Calculated properties

Q: What does HSE (33% exact exchange) defect energies in mass action give for GaSb:Be ([Be] = 10^18.4 cm⁻³, growth temperature 450 °C, anion share 0.55)?
A: The decimal logarithm of the hole number density per cubic centimetre is 18.40 and the dopant supersaturation is -0.324 eV.

Task: estimate the r2SCAN result for hexagonal 4H-SiC with Al at a doping level of 10^20.68 cm⁻³ (growth conditions: 2200 °C, anion share 1).
Answer: decimal logarithm of the hole number density per cubic centimetre 20.68, log10 of the compensating charge density in cm⁻³ 17.24 and dopant supersaturation 0.0285 eV